Computed values

Calculations on the reaction F* + BF2* → BF3 (ligand's removal by a reducing agent's fragment; following BF3 → BF2* + F*; the grafted B is bonded to two Co of the surface) on unpassivated Co(0001) surface (slab model with a 0.84 nm² lateral cell) with r2SCAN+rVV10 yield a Bader charge on the reacting B atom in the transition state of 1.68 e and a Bader charge on the reacting F atom in the transition state of -0.73 e.